DFT results

formula; case; method; remark; result
gaseous Zr(NH2); name: amidozirconium; ωB97M-V without VV10//ωB97X-D3(BJ); a ground state's spin is unsure; dipole moment 0.66 D
gaseous InMe(NMe2)2; -; PBE0-D3(BJ); -; "dipole moment 0.68 D; HOMO eigenvalue -5.48 eV; calculated frontier orbital energy gap 4.92 eV; zero-point vibrational correction 519.0 kJ/mol; entropy at 298 K and standard pressure 492 J/(mol K); wavenumber of the strongest IR-active mode in the harmonic approximation 2949 cm^-1"